First-principles data

Formula, Symmetry, Theory, min. optical phonon freq. at Γ (imag. as negative) [cm-1]
InAg2Bi, Pmmn, DFT (r2SCAN), 20.91